Calculated properties

r2SCAN run on In5GaP2As4 (P3m1) finished: lattice parameter a = 4.220 Å, c-axis lattice parameter = 20.72 Å
HISS run on Pd₅AuAl₆ intermetallic (P2/m, monoclinic), In_Pd (site 2 of 3), 1 in every 20 substituted finished: density of electronic states g(E) within roughly 0.4 eV on either side of the Fermi level = 0.200 states/eV per atom
r2SCAN run on La2Au4Ga3Al (C222), Ag substituting for Au (site 2 of 3), 1 in 12 (remark: doubtful: it includes the strain energy of another functional's geometry) finished: substitution energy E_sub = 0.63 eV
LDA run on BiSnSbTe₄, Te_Sb⁰ in a sheet, 28-site supercell (remark: doubtful) finished: electron work function = 4.86 eV
BLYP run on Ru₂CuAl₆ intermetallic (C2/m, monoclinic) finished: density of electronic states g(E) within roughly 0.2 eV on either side of the Fermi level = 0.203 states/eV per atom
r2SCAN run on HfMnInS3 (Cmcm), neutral In vacancy, 36-atom cell (remark: not the ground state) finished: mean outward NN displacement Δr around the defect = -0.022 Å, largest host-atom relaxation distance = 0.275 Å
TASK run on gallium bismuth telluride (GaBiTe₂) (R3̄m, rhombohedral), (101̄0)-oriented surface, film 6.3 angstroms in thickness finished: electron work function = 4.04 eV
MACE-MPA-0 (machine-learned potential) run on Y2FeNiGe4 (Amm2) finished: minimum optical phonon frequency ω_min at the Γ point (imaginary modes negative) = 29.37 cm^-1
r2SCAN run on ZrAuCu intermetallic (P6̄m2, hexagonal), (112̄0)-oriented surface, film 6.7 angstroms in thickness finished: calculated band gap = 0.00 eV
PET-OMat-S (machine-learned potential) run on Zr2Si2TeSe (P4mm) finished: stiffness matrix element C44 = 40.92 GPa, Hill-averaged Poisson ratio = 0.172, longitudinal sound velocity vl (polycrystalline) = 4.343 km/s, transverse sound velocity vt of the polycrystalline aggregate = 2.735 km/s, θD from elastic constants = 325.6 K
LDA run on Sc4BiTeSe2 (I-4m2) (remark: doubtful: it includes the strain energy of another functional's geometry) finished: formation energy referenced to the I4/mmm phases of Sc₄BiTe₃ and Sc₄BiSe₃ = 11.34 meV per atom
r2SCAN run on cadmium oxide (CdO), film, in (110) orientation,, approx. thickness 11 Å, Mg instead of the outermost Cd finished: IP = 5.09 eV